Simulation summary

compound, space group, functional, remark, mixing energy relative to GeI₂ and GeBr₂ in the P-3m1 structure [meV atom⁻¹]
trigonal ordered GeI₀.₅Br₁.₅, P-3m1, HSE06, doubtful: it includes the strain energy of another functional's geometry, 3.269